CoAlCl₆, germanium at the cobalt position in a sheet, 1-in-4 replacement by r²SCAN+rVV10 (remark: doubtful: the cells may be in different spin or electronic states, so their differences needn't come from the stated change) => substitution energy 0.68 eV
Mn2HfWO8 (Cmmm), N substituting for O (next to 2 Mn and 1 W), 1 in 16 by GGA-PBEsol (remark: not the ground state) => substitution energy 2.88 eV
beta-As₂Te₃ (R-3m, no. 166), cadmium at the arsenic position, 1-in-14 replacement by r²SCAN+D3(BJ) => substitution energy -0.69 eV
Sr6AgCu (P-31c), Pd substituting for Ag, 1 in 4 by r²SCAN => substitution energy -0.98 eV
ScGaAlN₃ (P6₃mc, no. 186), phosphorus at the nitrogen position (next to 3 Al and 1 Sc), 1-in-18 replacement by GAM (remark: doubtful: it includes the strain energy of another functional's geometry) => substitution energy 1.26 eV
Hf₂PdNiSi₄ (Pm, no. 6), antimony at the silicon position (site 4 of 4), 1-in-16 replacement by PET-MAD-S 1.6 (machine-learned potential) => substitution energy 0.57 eV
RuNiCu (P3m1, no. 156), iridium at the ruthenium position, 1-in-9 replacement by r²SCAN => substitution energy -0.43 eV
AgPS (Pnma, no. 62), selenium at the sulfur position, 1-in-8 replacement by SevenNet-0 (machine-learned potential) => substitution energy 0.03 eV
Nb2Cr3Fe (R-3m), Mo substituting for Nb, 1 in 8 by GGA-PBEsol => substitution energy 0.36 eV
Ca3MgN (Pm-3m), Fe substituting for Mg, 1 in 8 by GGA-PBEsol => substitution energy 2.27 eV
Ca₃ZnN (Pm-3m, no. 221), oxygen at the nitrogen position, 1-in-8 replacement by HSE (remark: doubtful) => substitution energy -3.75 eV
Hf₃Zr₃CN₃ (Cm, no. 8), tantalum at the hafnium position (next to 3 N), 1-in-9 replacement by MS-B86bl (remark: doubtful: it includes the strain energy of another functional's geometry) => substitution energy 0.72 eV
BaPtP₂ (P2/m, no. 10), palladium at the platinum position, 1-in-8 replacement by r²SCAN => substitution energy 0.54 eV
2H-MoSe2 (P63/mmc), Ni substituting for Mo, 1 in 8 by rVV10 => substitution energy 3.13 eV
ScInAlN₃ (P2/m, no. 10), lead at the aluminum position, 1-in-4 replacement by PET-OMat-S+D3(BJ) (machine-learned potential) => substitution energy 4.71 eV
In₃GaAl₄N₈ (P3m1, no. 156), oxygen at the nitrogen position (site 2 of 8), 1-in-32 replacement by GGA-PBEsol (remark: doubtful) => substitution energy -1.85 eV